DFT results

## Ba2Li2CS (P-6m2, No. 187), (11-20)-oriented surface, 6.2 Å thick film
r²SCAN results
E_vac − E_VBM: 2.4 eV

## WSnS2Se2 (P3m1, No. 156), W-site vanadium, substituted fraction x = 1/4
PET-OMAD-S (machine-learned potential) results
remark: doubtful: it includes the strain energy of another functional's geometry
substitution energy E_sub: -0.5 eV

## TiWGe2Si2 (F222, No. 22), (110)-oriented surface, 8.2 Å thick film
GGA-PBE results
electronic DOS in a window of about ±0.2 eV centered on the Fermi energy: 0.578 states/eV per atom

## scheelite-type SrMoO4
r²SCAN results
formation energy per atom: -2.8 eV atom⁻¹
experimental value: formation enthalpy -370.3 kcal/mol (298 K)